* FePt2Au (R-3m), (11-20) surface, 8.3 Å film: DFT-r2SCAN D(E) averaged from about 0.2 eV below to about 0.2 eV above EF 0.597 states/eV per atom, spin polarisation of the electronic states near the Fermi level -53.72 %, highest spin magnetic moment among all atomic sites 3.380 μB